Task: estimate the r²SCAN+rVV10 result for the reaction N-H* + SiMe3(NEt2) → N-SiMe3* + HNEt2 (SiMe3(NEt2) = (diethylamino)trimethylsilane) on NH2/NH-terminated amorphous Si3N4 (4.3 NH2/nm², 4.3 NH/nm²) (1.16 nm² supercell) (remark: its edge-sharing tetrahedra may be unusually reactive; one patch of a glass that a learned potential made; the slab has a lower form).
Answer: length of the new Si-N bond in the product 1.75 Å

Q: What does r²SCAN+rVV10 give for the reaction N-H* + Si2Cl6 → N-Si(SiCl3)Cl2* + HCl (first ligand exchange; SiCl3 = trichlorosilyl) on NH2/H-terminated Si(100)-(2×1) (one of each per dimer, all NH2 on the same side of the dimer row) (1.18 nm² supercell)?
A: The length of the new Si-N bond in the product is 1.68 Å.